ThCr2Si2-type ScCo2Si2, (100)-oriented surface
functional: r²SCAN
remark: on (100), C next to Co and Sc, H to Co and Si
energy of CH4's fragments side by side in r2SCAN: -0.70 eV

Mo16Ru19Ir18Zn27 (Amm2), (100)-oriented surface
functional: r²SCAN
remark: on the first side of (100), next to Ru
energy of CH4's fragments side by side in r2SCAN: 0.32 eV